We ran hybrid DFT (HSE06) on a neutral Al vacancy (site 2 of 5) in Ga3Al5As7Sb (Cm) (32-atom cell, from the pure elements) (remark: doubtful: it includes the strain energy of another functional's geometry) and found that its ΔEf is 4.1 eV.
When the neutral point defect Hg_Si in tetragonal Li2HgSiSe4 (I-42m) (32-atom supercell, elemental reference states) is calculated with TM (remark: doubtful: it includes the strain energy of another functional's geometry), the ΔEf is 3.2 eV.
We ran DFT (r2SCAN) on a neutral O vacancy in Ba3MgO (Pm-3m) (40-atom cell, from the pure elements) (remark: doubtful: it includes the strain energy of another functional's geometry) and found that its ΔEf is 6.5 eV.
We ran SG4 on the neutral point defect V_Nb (next to 4 S and 2 Se) in orthorhombic NbMoS2Se2 (Imm2) (24-atom supercell, elemental reference states) (remark: doubtful: it includes the strain energy of another functional's geometry) and found that its ΔEf is 5.5 eV.
When a neutral Zr vacancy in Zr2Co2Au (P4/mbm) (30-atom cell, from the pure elements) is calculated with DFT (PBEsol), the ΔEf is 3.7 eV.
When the neutral point defect V_Sn in hexagonal intermetallic Ba5Ga2Al3Sn (P-6m2) (44-atom supercell, elemental reference states) is calculated with r2SCAN+SOC (remark: doubtful: it includes the strain energy of another functional's geometry), the ΔEf is 2.4 eV.
When the neutral point defect V_Ca in CsCl-type CaPd (Pm-3m) (Ca-rich limit, 32-atom supercell) is calculated with hybrid DFT (HSE06) (remark: doubtful: it includes the strain energy of another functional's geometry), the ΔEf is 2.5 eV.
When the neutral point defect Ni_N in tetragonal lanthanum nickel nitride La2NiN2 (I4/mmm) (25-atom supercell, elemental reference states) is calculated with hybrid DFT (HSE06) (remark: doubtful: it includes the strain energy of another functional's geometry), the ΔEf is 4.0 eV.
We ran optPBE-vdW on the neutral point defect V_Cu in orthorhombic barium copper fluoride Ba2CuF6 (Cmce) (36-atom supercell, elemental reference states) (remark: doubtful: it includes the strain energy of another functional's geometry) and found that its ΔEf is 3.4 eV.
When the neutral point defect F_i in rhombohedral ScF3 (R-3c) (Sc-rich limit, 32-atom supercell) is calculated with hybrid DFT (HSE06) (remark: doubtful: it includes the strain energy of another functional's geometry), the ΔEf is 6.7 eV.
We ran DFT-LDA on a neutral Ga-on-Sb antisite (site 1 of 2) in Ga2PSb (P1) (32-atom cell, from the pure elements) (remark: doubtful: it includes the strain energy of another functional's geometry) and found that its ΔEf is 1.2 eV.
When the neutral point defect V_Ag in tetragonal intermetallic HfAuAg (I4mm) (27-atom supercell, elemental reference states) is calculated with DFT (PBEsol), the ΔEf is 1.1 eV.
When the neutral point defect V_As (site 2 of 2) in trigonal Al3PAsSb (P3m1) (48-atom supercell, elemental reference states) is calculated with DFT-LDA (remark: doubtful), the ΔEf is 3.5 eV.
When a neutral N-on-C antisite (site 2 of 2) in Tl2CN2 (P-1) (30-atom cell, from the pure elements) is calculated with r2SCAN+SOC, the ΔEf is 2.3 eV.
When the neutral point defect Sb_Au in rhombohedral nickel gold antimonide Ni3AuSb8 (R-3) (48-atom supercell, elemental reference states) is calculated with PET-OMat-S (machine-learned potential), the ΔEf is 0.7 eV.
We ran DFT (PBEsol) on a neutral K interstitial in K2NaRhH6 (P-3m1) (30-atom cell, from the pure elements) and found that its ΔEf is 1.3 eV.
We ran DFT (PBEsol) on a neutral Sn-on-Mg antisite (site 1 of 2) in Mg2SnZnO4 (Pm) (32-atom cell, from the pure elements) and found that its ΔEf is 3.5 eV.
We ran MACE-MPA-0 (machine-learned potential) on neutral antisite vanadium on the Fe sublattice in hexagonal vanadium iron antimonide VFeSb (P63/mmc) (36-atom supercell, elemental reference states) and found that its ΔEf is 0.1 eV.
We ran AM05 on the neutral point defect V_Zn in cubic intermetallic WFe4Zn (F-43m) (24-atom supercell, elemental reference states) (remark: doubtful: it includes the strain energy of another functional's geometry) and found that its ΔEf is 3.5 eV.
When the neutral point defect V_Al in tetragonal intermetallic Sc3In2Al (P4/mmm) (24-atom supercell, elemental reference states) is calculated with LAK (remark: doubtful: it includes the strain energy of another functional's geometry), the ΔEf is 2.1 eV.
We ran optB88-vdW on a neutral In-on-Zn antisite (site 2 of 2) in MgRh4Zn2In (P4/mmm) (32-atom cell, from the pure elements) (remark: doubtful: it includes the strain energy of another functional's geometry) and found that its ΔEf is 0.1 eV.
We ran BEEF-vdW on a neutral O vacancy (site 4 of 4) in PdCuP2O7 (C2) (33-atom cell, from the pure elements) (remark: not the ground state; doubtful: it includes the strain energy of another functional's geometry) and found that its ΔEf is 2.8 eV.
When the neutral point defect V_O (site 2 of 8) in monoclinic MgGeNb2O8 (Cm) (36-atom supercell, elemental reference states) is calculated with hybrid DFT (HSE06), the ΔEf is 5.3 eV.
When the neutral point defect V_Ni (site 4 of 5) in tetragonal iron nickel silicide FeNi14Si (P4/mmm) (32-atom supercell, elemental reference states) is calculated with DFT (PBEsol), the ΔEf is 1.4 eV.